Calculations on the (111) surface plane of distrontium germanide (Sr₂Ge) (Fm3̄m, no. 225) with r2SCAN yield a surface energy γ of 0.44 J/m².
Calculations on CsRbCu₄F₁₂(101) surface (I4̄m2, no. 119) with r2SCAN+rVV10 yield a surface energy γ of 0.51 J/m².
Calculations on ZnInSbTe(0001) surface (P3m1, no. 156) with r2SCAN yield a surface energy γ of 0.16 J/m².
Calculations on NiGa(202̄1) surface (P6/mmm, no. 191) (treated as non-magnetic) with r2SCAN yield a surface energy γ of 1.71 J/m².
Calculations on the (110) surface of KAuSe2 (P4/mbm) with r2SCAN+rVV10 yield a surface energy γ of 0.37 J/m².
Calculations on LaMoN₃(001) surface (Ama2, no. 40) with r2SCAN yield a surface energy γ of 0.80 J/m².
Calculations on the (210) surface of SrCaMnGeO6 (Pc) with r2SCAN yield a surface energy γ of 1.16 J/m².
With r2SCAN, we obtain for the (211) surface of NaBaTiTaO6 (F-43m) a surface energy γ of 1.08 J/m².